According to DFT-r2SCAN, a (0001) slab of CoNiAsO6 in P-31c (terminated by 3 O over CoAs and, on the other side, terminated by Ni over 3 O) has a surface energy γ̄ (mean of top and bottom surfaces) of 1.07 J/m^2 and a tensile surface stress averaged over both faces and all in-plane directions of -1.6 N/m.
At the DFT-r2SCAN level, a (11-20) slab of Zr-Pd compound Zr3Pd4 in R-3 (terminated by 2 Pd over Zr and, on the other side, terminated by Zr over Pd) shows a surface energy γ̄ (mean of top and bottom surfaces) of 1.65 J/m^2 and a tensile surface stress averaged over both faces and all in-plane directions of 1.4 N/m.